Task: estimate the r2SCAN on HSE06 geometries result for Ca on the Al site complexed with a H interstitial in w-AlN (charge -1, spin 1/2, about Cs symmetry, nucleus: N with 3 Al at 1.82 to 1.85 Å and 1 Ca at 2.21 Å, 2.13 Å from the atom with the most spin, mean of 2 alike) (remark: this charge is never the stable one).
Answer: ¹⁴N nuclear quadrupole coupling constant -1.19 MHz and atomic spin population (Voronoi partitioning) 0.117 electrons